Simulation summary

Formula & Symmetry & System & Theory & Result & experiment \\
\hline
NaAlSi & P4/nmm & +1% biaxial strain in the (110) plane & r²SCAN & lowest optical phonon frequency at Γ (imaginary shown as negative) 104.3 cm⁻¹ & - \\
hcp Pd & P63/mmc & - & RPBE & lowest optical phonon frequency at Γ (imaginary shown as negative) 61.55 cm⁻¹ & - \\
Sc₂AlN₃ & C2/m & - & GGA-PBE & lowest optical phonon frequency at Γ (imaginary shown as negative) -72.88 cm⁻¹ & - \\
cinnabar-type mercuric selenide & - & biaxially strained by +2.25% in the (0001) plane & PET-MAD-S 1.6+D3(BJ) (machine-learned potential) & lowest optical phonon frequency at Γ (imaginary shown as negative) 32.73 cm⁻¹ & - \\
low quartz (silicon dioxide) & - & biaxially strained by -1.5% in the (0001) plane & GGA-PBEsol & lowest optical phonon frequency at Γ (imaginary shown as negative) 125.6 cm⁻¹; one-third of the trace of the high-frequency dielectric tensor 2.520 & unstrained SiO2 (α-quartz, P3121): electronic permittivity = 2.4 \\
Ti₂SiGe & C2/m & biaxially strained by +2.4% in the (001) plane & GGA-PBE & lowest optical phonon frequency at Γ (imaginary shown as negative) 78.74 cm⁻¹ & - \\
InFeO₃ & R32 & - & SevenNet-0 (machine-learned potential) & lowest optical phonon frequency at Γ (imaginary shown as negative) 122.0 cm⁻¹ & - \\
SrCaCd₂O₄ & P4/mmm & - & MACE-MPA-0 (machine-learned potential) & lowest optical phonon frequency at Γ (imaginary shown as negative) -148.7 cm⁻¹ & - \\